Calculated properties

* Ag2 Na2 P1 Rb2 Sb1 (#6): PET-MAD-S 1.6+D3(BJ) (machine-learned potential) atomic volume 28.0 A^3/atom
* C1 Ge1 (#160), on the lattice of SiC: DFT (PBEsol) (remark: without LO-TO splitting) top zone-centre optical mode 906 cm-1
* Mn2 N1 (#58), +2% biaxial strain in the (001) plane, other dimensions held: hybrid DFT (HSE06) maximum spin magnetic moment on a single atom 3.444 Bohr magnetons; vs experimental value: unstrained Mn2 N1 (orthorhombic, Pbcn): ordered moment 1.6 μB (for Mn, 120 K)
* Gd1 Na1 S2 (#166): DFT (LDA) maximum spin magnetic moment on a single atom 6.908 Bohr magnetons